Mg₆IrPd₅ (Cmmm) by r2SCAN -> mean Mg Bader volume 5.3 Å^3, mean Ir Bader volume 29.1 Å^3, mean Pd Bader volume 24.8 Å^3
Ti4GaC2Se (P-6m2) by r2SCAN -> principal component of the electric field gradient at the gallium site -16.1 ×10²¹ V/m², asymmetry parameter of the electric field gradient at Ga 0.00, absolute value of eQV_zz/h at the gallium nucleus 66.6 MHz, highest Ga NQR frequency 33.3 MHz, principal component of the electric field gradient at the carbon site 0.26 ×10²¹ V/m², asymmetry parameter of the electric field gradient at C 0.00
PtTiO4 (I41md) by r2SCAN+SOC -> valence-band spin-splitting energy 14 meV, conduction-electron spin splitting 2 meV
potassium triniobate (Cmcm) by r2SCAN+SOC -> valence-band spin-splitting energy 0.00 meV, α (VB spin splitting) 0.00 eV Å, conduction-electron spin splitting 0.00 meV, conduction band spin splitting parameter αc 0.00 eV Å